With r2SCAN, we obtain for ZrTiPt2Sn2 (space group Pm) a valence-band separation Ev1 − Ev2 of 0.00 eV. Calculations on SrPdCuGa (space group R3m) with r2SCAN yield a 11 component of the elastic stiffness tensor in Voigt notation of 132 GPa, a 12 component of the elastic stiffness tensor in Voigt notation of 62.1 GPa, a 13 component of the elastic stiffness tensor in Voigt notation of 25.1 GPa, a 33 component of the elastic stiffness tensor in Voigt notation of 90.1 GPa, a 44 component of the elastic stiffness tensor in Voigt notation of 13.6 GPa and a 14 component of the elastic stiffness tensor in Voigt notation of 0.5 GPa. With r2SCAN, we obtain for NaCl-type CeS a 11 component of the elastic stiffness tensor in Voigt notation of 196 GPa, a 12 component of the elastic stiffness tensor in Voigt notation of 14.6 GPa and a 44 component of the elastic stiffness tensor in Voigt notation of 26.8 GPa. Calculations on Ba8RhAu2 (space group C2/m) with r2SCAN+rVV10 yield an average volume of barium atoms by Bader partitioning of 50.8 Å^3, an average volume of rhodium atoms by Bader partitioning of 41.9 Å^3 and an average volume of gold atoms by Bader partitioning of 46.9 Å^3. Calculations on BaBi2Se4 (space group Cmcm) with r2SCAN shifted to the HSE06 gap+SOC yield a calculated E_onset − Eg of 0.21 eV, a photon energy at which the direct absorption coefficient reaches 10 μm⁻¹ of 1.49 eV, an absorption coefficient at 589 nm from direct transitions of 34 per μm and a theoretical maximum power conversion efficiency of a 0.5 μm thick solar cell from direct absorption of 10.8 %. With r2SCAN+U, we obtain for Na2FeF5 (space group C2/c) a V/N of 13 Å³ per atom. With r2SCAN+rVV10, we obtain for C18H20N2O14S2 (space group P-1) an electron effective mass for density of states calculations of 21 m_e, an effective density of states at the conduction band edge at 300 K of 2.5e+21 cm^-3, an energy distance from the lowest conduction band to the next of 1.43 eV, an effective mass (holes) of 12 m_e, a density-of-states mass md* for holes of 12 m_e and an effective density of states at the valence band edge at 300 K of 1.1e+21 cm^-3. With r2SCAN, we obtain for HfO2 (space group P21212) a Hf 5d electron count per atom (filled states) of 1.7, a normalized first moment of the occupied Hf 5d projected density of states about the VBM of -3.46 eV, an O 2p electron count per atom (filled states) of 4.9 and a normalized first moment of the occupied O 2p projected density of states about the VBM of -2.43 eV.